Simulation summary

crystal & symmetry & system & method & remark & Q$_{vac}$ (equilibrium, from the most stable site) [eV] \\
\hline
Ta & Im-3m & dissolved Sb & r²SCAN & this method missed its lab check on differences between solutes & 3.72 \\
cubic Al & #225 & Si dissolved & PBEsol on r2SCAN geometries & the same calculation in r2SCAN missed its lab check on differences between solutes & 1.22 \\
hexagonal Re & #194 & Bi dissolved & PBEsol on r2SCAN geometries & the same calculation in r2SCAN missed its lab check on differences between solutes & 4.75 \\